Simulation summary

SiOH on Ru(10-11) by r²SCAN+rVV10//rev-vdW-DF2 (remark: the same calculation in rev-vdW-DF2 missed its lab check) → formation energy (against H2O(g), SiH4(g) and H2(g)) -3.52 eV
oxygen interstitial defect in amorphous In-Ga-Zn oxide of metal composition In:Ga:Zn = 1:2:1, where, in charge state 0, a peroxide bond joins an O lying 2.03 Å from Zn and 2.17 Å from In to an O lying 2.18, 2.25 and 2.52 Å from three In atoms, EF at the conduction band bottom, referenced to half the energy of O2 by HISS (remark: a learned potential made the glass; not checked against measurements, and a related check on crystals missed; one site in one model) → formation energy (charge 0) 0.66 eV, formation energy (charge -2) -3.14 eV
fluorine incorporated in place of oxygen in an amorphous In-Ga-O network (In-to-Ga ratio of 1 to 1), parent site O, CN = 3: Ga 1.83 Å, In 2.09 Å, In 2.10 Å, Fermi level: CBM, references: ½F2, ½O2 by r²SCAN (remark: a learned potential made the glass; not checked against measurements; one site in one model) → formation energy (charge +1) -0.77 eV
peroxide center from intrinsic hole trapping (q = +2) in amorphous indium-gallium-zinc oxide with a metal atom ratio of 3:1:1, on atoms within a few Å of an O site at the top of the valence band, originally bonded to Ga at 1.83 Å, Zn at 2.03 Å, In at 2.10 Å, Fermi level at the conduction band minimum, against the perfect film by HSE06 (remark: a learned potential made the glass; not checked against measurements, and a related check on crystals missed; one site in one model) → formation energy (charge +2) 3.03 eV